According to LDA, In<sub>2</sub>Ga<sub>2</sub>AsPSb<sub>2</sub> (P2, no. 3) (1:1 superlattice) has a volume per atom of 26.8 Å3/atom.